Q: What does LDA give for KLi2LaP2 [P-3m1]?
A: The volume is 21.7 Å^3/atom.